Simulation summary

gaseous Te(OMe), name: methoxotellurium by B2GP-PLYP-D3(BJ)//ωB97X-D3(BJ) (remark: not checked against measurements) => first vertical ionization energy 8.34 eV, adiabatic ionisation potential (AIP) 8.24 eV, vertical electron affinity 1.64 eV, adiabatic electron affinity EA_ad 1.81 eV, anion VDE 1.86 eV